{"compound": "CuLi2Sb", "space_group": "Fm-3m, #225", "system": "lattice fixed to that of NaLi2Sb", "method": "SCAN", "density of states within about 0.2 eV of the Fermi level [states/eV per atom]": 0.374, "mean Fermi velocity [10⁵ m/s]": 5.696, "largest spin moment on one atom [μB]": 0.000}
{"compound": "CuGaS2", "space_group": "P3m1", "system": "-2% biaxial strain in the (10-10) plane", "method": "DFT (LDA)", "remark": "doubtful: the average over energy may be far from the value at the Fermi level itself, and can even change the other way", "density of states within about 0.2 eV of the Fermi level [states/eV per atom]": 0.152}
{"compound": "MoZrN2", "space_group": "P-6m2, #187", "system": "lattice fixed to that of HfZrN2", "method": "DFT-r2SCAN", "density of states within about 0.2 eV of the Fermi level [states/eV per atom]": 0.634}
{"compound": "CuInO2", "space_group": "R3m, #160", "system": "lattice fixed to that of CuGaO2", "method": "WC", "density of states within about 0.2 eV of the Fermi level [states/eV per atom]": 0.369, "mean Fermi velocity [10⁵ m/s]": 1.978}
{"compound": "MoVF6Cl2", "space_group": "Fm-3m, #225", "method": "DFT-PBE", "remark": "not the ground state", "density of states within about 0.2 eV of the Fermi level [states/eV per atom]": 1.123, "spin polarisation near the Fermi level [%]": 98.85, "largest spin moment on one atom [μB]": 2.196}
{"compound": "Fe2RuNi", "space_group": "P2/m, #10", "system": "lattice fixed to that of Fe2CoNi", "method": "DFT-PBEsol", "density of states within about 0.2 eV of the Fermi level [states/eV per atom]": 1.414, "mean Fermi velocity [10⁵ m/s]": 2.542, "largest spin moment on one atom [μB]": 1.903}
{"compound": "Pt2Si3", "space_group": "P63/mmc", "method": "optB88-vdW", "density of states within about 0.2 eV of the Fermi level [states/eV per atom]": 0.311}
{"compound": "ReSSe", "space_group": "P-6m2, #187", "method": "DFT (LDA)", "density of states within about 0.2 eV of the Fermi level [states/eV per atom]": 0.792}
{"compound": "MoTiN2", "space_group": "R3m", "method": "DFT-PBEsol", "density of states within about 0.2 eV of the Fermi level [states/eV per atom]": 0.544, "mean Fermi velocity [10⁵ m/s]": 2.403, "Drude plasma energy (mean over directions) [eV]": 2.357, "Drude plasma energy (in the basal plane) [eV]": 2.539, "resistivity times mean free path, ρλ (mean over directions) [10⁻¹⁶ Ω m²]": 27.61, "resistivity times mean free path, ρλ (in the basal plane) [10⁻¹⁶ Ω m²]": 24.88}
{"compound": "IrPtAl2", "space_group": "P4/mmm, #123", "method": "RPBE", "density of states within about 0.2 eV of the Fermi level [states/eV per atom]": 0.395, "mean Fermi velocity [10⁵ m/s]": 5.401}
{"compound": "h-YFeO3", "space_group": "P63/mmc, #194", "system": "biaxially strained by +3% in the (0001) plane", "method": "DFT (LDA)", "remark": "not the ground state", "density of states within about 0.2 eV of the Fermi level [states/eV per atom]": 0.728, "spin polarisation near the Fermi level [%]": -65.95, "largest spin moment on one atom [μB]": 2.872}
{"compound": "Nb4AsP3", "space_group": "C2", "system": "+4.5% shear strain between [001] and [010]", "method": "MS2", "remark": "doubtful", "density of states within about 0.2 eV of the Fermi level [states/eV per atom]": 0.096}
{"compound": "CoCu2", "space_group": "Fm-3m, #225", "method": "SCAN", "density of states within about 0.2 eV of the Fermi level [states/eV per atom]": 0.366, "mean Fermi velocity [10⁵ m/s]": 7.779, "spin polarisation near the Fermi level [%]": -17.67, "largest spin moment on one atom [μB]": 1.947}
{"compound": "ZrSi", "space_group": "P63/mmc, #194", "method": "DFT-r2SCAN", "remark": "doubtful", "density of states within about 0.2 eV of the Fermi level [states/eV per atom]": 0.174}
{"compound": "MoP", "space_group": "P-6m2, #187", "system": "biaxially strained by -0.8% in the (0001) plane", "method": "WC", "density of states within about 0.2 eV of the Fermi level [states/eV per atom]": 0.371, "mean Fermi velocity [10⁵ m/s]": 6.467, "energy relative to the unstrained cell [meV/atom]": 2.052, "mean in-plane stress, positive in tension [GPa]": -3.136}
{"compound": "AgAu2Sn", "space_group": "F-43m, #216", "method": "DFT-PBEsol", "density of states within about 0.2 eV of the Fermi level [states/eV per atom]": 0.272, "mean Fermi velocity [10⁵ m/s]": 9.416}
{"compound": "Ag5In4Sn", "space_group": "Cm, #8", "system": "(010) biaxial strain, ε∥ = +2%, ε⊥ = 0", "method": "DFT-PBEsol", "density of states within about 0.2 eV of the Fermi level [states/eV per atom]": 0.343, "mean in-plane stress, positive in tension [GPa]": 2.664}
{"compound": "TeMoO6", "system": "sheet", "method": "DFT (LDA)", "remark": "doubtful", "density of states within about 0.2 eV of the Fermi level [states/eV per atom]": 0.229}
{"compound": "ordered Sn0.25Si0.75C", "space_group": "R3m, #160", "method": "DFT (LDA)", "density of states within about 0.2 eV of the Fermi level [states/eV per atom]": 0.181}
{"compound": "AlB2-type ZrB2", "system": "biaxially strained by -3.6% in the (0001) plane", "method": "AM05", "density of states within about 0.2 eV of the Fermi level [states/eV per atom]": 0.091, "energy relative to the unstrained cell [meV/atom]": 49.60, "mean in-plane stress, positive in tension [GPa]": -23.23}
{"compound": "NbWMoS6", "space_group": "Cm, #8", "system": "biaxially strained by +1% in the (100) plane", "method": "PBE+D3(BJ)", "density of states within about 0.2 eV of the Fermi level [states/eV per atom]": 0.334, "energy relative to the unstrained cell [meV/atom]": 1.300, "mean in-plane stress, positive in tension [GPa]": 1.319}
{"compound": "TiTa3NbC5", "space_group": "R3m", "system": "-3% uniaxial strain along [0001]", "method": "WC", "density of states within about 0.2 eV of the Fermi level [states/eV per atom]": 0.284}
{"compound": "W2MoSi6", "space_group": "Fmmm, #69", "system": "uniaxial strain ∥ [001]: +1.5%", "method": "DFT-PBE", "density of states within about 0.2 eV of the Fermi level [states/eV per atom]": 0.082}
{"compound": "MoRu", "space_group": "P-6m2, #187", "method": "DFT-r2SCAN", "density of states within about 0.2 eV of the Fermi level [states/eV per atom]": 0.843, "mean Fermi velocity [10⁵ m/s]": 5.294}
{"compound": "SnN", "space_group": "Fm-3m, #225", "method": "DFT-r2SCAN", "density of states within about 0.2 eV of the Fermi level [states/eV per atom]": 0.420, "mean Fermi velocity [10⁵ m/s]": 8.410}
{"compound": "Ca2ZrTaO6", "space_group": "P4/mmm, #123", "method": "DFT-PBEsol", "density of states within about 0.2 eV of the Fermi level [states/eV per atom]": 0.214}
{"compound": "Y2PCl3", "space_group": "P4/mmm, #123", "method": "DFT-PBEsol", "density of states within about 0.2 eV of the Fermi level [states/eV per atom]": 0.256}
{"compound": "HfMoN2", "space_group": "P-6m2, #187", "method": "DFT-PBEsol", "density of states within about 0.2 eV of the Fermi level [states/eV per atom]": 0.617, "mean Fermi velocity [10⁵ m/s]": 2.837}
{"compound": "Cu2AuAl", "space_group": "Fm-3m, #225", "method": "RPBE", "density of states within about 0.2 eV of the Fermi level [states/eV per atom]": 0.261, "mean Fermi velocity [10⁵ m/s]": 12.36}
{"compound": "LiNbO3-type MnSnO3", "system": "at p = 2.5 GPa", "method": "DFT-PBEsol", "remark": "doubtful", "density of states within about 0.2 eV of the Fermi level [states/eV per atom]": 0.098, "spin polarisation near the Fermi level [%]": 79.04}
{"compound": "Cr3Si", "space_group": "Fm-3m, #225", "system": "(110) biaxial strain, ε∥ = +3%, ε⊥ = 0", "method": "MS2", "remark": "doubtful", "density of states within about 0.2 eV of the Fermi level [states/eV per atom]": 0.429, "mean Fermi velocity [10⁵ m/s]": 3.057, "spin polarisation near the Fermi level [%]": -97.79, "largest spin moment on one atom [μB]": 1.773, "energy relative to the unstrained cell [meV/atom]": 29.65, "mean in-plane stress, positive in tension [GPa]": 12.81}
{"compound": "LiLaIn6", "space_group": "P4/mmm, #123", "system": "uniaxial strain ∥ [110]: +2%", "method": "DFT-PBEsol", "density of states within about 0.2 eV of the Fermi level [states/eV per atom]": 0.487}